{"formula": "the aqueous half-reaction [Co(C3H2O4)(H2O)4]⁺ + e⁻ ⇌ [Co(C3H2O4)(H2O)4]", "case": "ligand, in any protonation state: malonate", "xc": "ωB97M-V/SMD//B3LYP-D4 with no outer waters and a literature proton hydration energy", "remark": "this method missed its lab check; the method's mean absolute error on like measurements is 0.49 V", "standard electrode potential relative to the standard hydrogen electrode (SHE) [V]": 1.86}
{"formula": "MoSi2", "sg": "I4/mmm, no. 139", "case": "titanium on the silicon site (TiSi)", "xc": "RPBE + defect scattering theory", "remark": "not checked against measurements; only the initial slope, as a whole at.% may add far less", "direction-averaged residual resistivity per atomic percent in the dilute limit [μΩ cm per at.%]": 15.0}
{"formula": "the aqueous equilibrium [In(HSO4)(H2O)5]²⁺ ⇌ [In(SO4)(H2O)5]⁺ + H⁺", "case": "ligand, in any protonation state: sulfate", "xc": "DLPNO-CCSD(T)/CBS//B3LYP-D4 plus ωB97M-V/SMD solvation with no outer waters and a literature proton hydration energy", "remark": "the same calculation in ωB97M-V/SMD missed its lab check; the method's mean absolute error on like measurements is 4.4 log units", "ionisation constant pKa at 25 °C": -7.3}
{"formula": "H_i in low-density a-InGaZnO4 (ρ = 4.75 g/cm³)", "case": "30 potential electron traps sampled, Fermi level at the conduction band bottom", "xc": "HSE06 (relaxed in HSE06)", "remark": "a learned potential made the glass", "site fraction with stable q = +1 [%]": 90, "site fraction with stable q = -1 [%]": 10}